Calculated properties

crystal  symmetry  system  functional  remark  net p spin on the atom (in its PAW sphere) [electrons]
alpha-quartz SiO2  P3221  P on Si's site next to interstitial H, charge +1, spin 1/2, about C1 symmetry, nucleus: O with 1 P at 1.55 Å and 1 Si at 1.68 Å, 1.55 Å from the atom with the most spin  HSE  this charge is never the stable one  0.089
monoclinic HfO2  P21/c  Cu on Hf's site, charge -2, spin 1/2, about C1 symmetry, nucleus: O with 1 Cu at 2.11 Å and 3 Hf at 2.12 to 2.22 Å, 2.11 Å from the atom with the most spin  HSE  -  0.054
alpha-Al2O3  R-3c  C on O's site next to a vacancy of O, charge +1, spin 1/2, about C1 symmetry, nucleus: O with 4 Al at 1.87 to 1.98 Å, 2.82 Å from the atom with the most spin  HSE  -  0.012